compound, symmetry, case, method, electron affinity [eV]
SnGeSi4, Imm2, "(010) surface, 18.0 Å thick hydrogen-passivated film", HSE06@PBE, 3.5